Simulation summary

- Ir(111) with one fcc-bound O atom per four top-layer Ir atoms (2×2 periodicity), surface Ir atom (bonded to 9 Ir, and to Al of the adsorbate; 1.2 Å below the adsorbate-free surface's top heavy atom) beside reacted AlMeCl2 (split into AlCl2 (on Ir and O) and CH3 (on O)), coverage 0.98 per nm²: RPBE ΔSCF on r²SCAN+rVV10 geometries (remark: its lab check passed, but had no case like this; other products may be lower) core-level Ir 4f7/2 binding energy (from the Fermi level, calibrated to one measured line) 60.45 eV, core-level Ir 4f7/2 binding-energy shift (relative to the substrate's own line) -0.36 eV